Calculated properties

pyrite-type PdN2 was studied in r2SCAN meta-GGA (remark: doubtful: the k-mesh, or the interpolation on it, may be too coarse), where its a equals 5.019 Å.
ScGaIn6Al2N10 in C2 was studied in HSE06 hybrid DFT, where its average nearest-neighbor distance around Sc (CN = 4) equals 2.090 Å and its average nearest-neighbor distance around Ga (CN = 4) equals 1.976 Å.
MoW3Ge2Si6 in C2/m was studied in SevenNet-0 (machine-learned potential), where its K_0 equals 196 GPa.
V_{Zn}× in ZnCN2 in R-3m (32-atom host supercell, chemical potentials taken from the elemental phases) was studied in SevenNet-0 (machine-learned potential), where its E_f equals 3.09 eV.